DFT results

compound & symmetry & method & volume [Å³ per atom] \\
\hline
ZnTiBi2 & P3m1 & GGA-PBE & 30.8 \\
SnSiO4 & Cmmm & revTPSS & 10.0 \\
SSeZn2 & P-4m2 & GGA-PBEsol & 20.8 \\
RhRu7 & Amm2 & GFN1-xTB (tight binding) & 14.1 \\